orthorhombic ZnGeN2 (space group Pna21), (010) surface, 16.0 Å film
functional: DFT (PBEsol)
VBM depth below vacuum: 6.0 eV

ordered Sn0.25Si0.75O2 (space group Cmmm), H_{i} (q = 0) center, 24-atom supercell
functional: DFT (PBEsol)
theoretical width of the largest electronic gap close to E_F: 3.444 eV
theoretical energy of the lowest unoccupied state relative to the highest occupied state: 0.000 eV

ordered SnS1.5Se0.5 (space group P3m1), P_{Se} center (site 2 of 2), 16.7% P doping
functional: PBE+D3(BJ)
remark: doubtful: the moment doesn't fit the electron count, so bands are partly filled on this k-mesh
theoretical width of the largest electronic gap close to E_F: 0.210 eV
theoretical energy of the lowest unoccupied state relative to the highest occupied state: 0.000 eV

SnGe3Si2N8 (space group Pm), In_{Si} center (site 1 of 2), site fraction 1/4
functional: rSCAN
theoretical width of the largest electronic gap close to E_F: 1.987 eV
theoretical energy of the lowest unoccupied state relative to the highest occupied state: 0.000 eV

HfZrO4 (space group Pmmn), (100) surface, 5.3 Å film
functional: DFT-LDA
theoretical min. direct gap: 2.447 eV

PtNiZn2, (110) film, about 9 Å thick ({101} on the underlying tetragonal axes), with Cu for the outermost Ni
functional: r2SCAN meta-GGA
electronic DOS in a window of about ±0.2 eV centered on the Fermi energy: 0.286 states/eV per atom

PbSiC2 (space group P3m1), (11-20) surface, 5.1 Å film
functional: DFT (PBE)
surface energy per unit area: 1.1 J m-2

InTaS2Se2 (space group Pm), Ti_{In} center, site fraction 1/4
functional: PBE+D3(BJ)
unit cell dimension a: 5.834 Å
cell length b: 3.553 Å
length of lattice vector c: 6.404 Å
doped-site bond distance d_avg, averaged over the 5 nearest neighbours: 2.491 Å
relative change in mean atomic volume: -5.392 %

PbSbAsO6 (space group P312)
functional: DFT (PBE)
remark: doubtful: it includes the strain energy of another functional's geometry
energy of mixing ΔE_mix (reference states: PbSb2O6 and PbAs2O6, both in space group P-31m): 13.75 meV per atom

ordered Al0.75In0.25N (space group Pm-3m), Al_{In} (q = 0) center, 32-atom supercell
functional: HSE06 hybrid DFT
theoretical width of the largest electronic gap close to E_F: 3.366 eV
theoretical energy of the lowest unoccupied state relative to the highest occupied state: 3.366 eV

Al3P2As (space group P1), neutral P vacancy (site 4 of 4), 24-atom cell
functional: HSE06+D3(BJ)
theoretical width of the largest electronic gap close to E_F: 0.635 eV
theoretical energy of the lowest unoccupied state relative to the highest occupied state: 0.000 eV

In2SeS (space group R3m)
functional: rVV10
theoretical energy of the lowest unoccupied state relative to the highest occupied state: 0.127 eV

NbW2MoSe8 (space group Pmm2), V_{W} (q = 0) center (site 1 of 2), 24-atom supercell
functional: PBE+D3(BJ)
electronic DOS in a window of about ±0.4 eV centered on the Fermi energy: 0.617 states/eV per atom

BeZnO2(11-20) (space group P3m1), 5.9 Å thin film
functional: DFT-LDA
VBM depth below vacuum: 6.5 eV

zinc-blende indium phosphide(110) (space group F-43m), 12.6 Å thin film
functional: r2SCAN meta-GGA
EA: 4.0 eV
observed: electron affinity = 4.38 eV (single crystal, (110) face, photoelectric threshold minus gap)

FeCoPtNi (space group Pmmm)
functional: DFT (PBEsol)
formation enthalpy: -0.1 eV/atom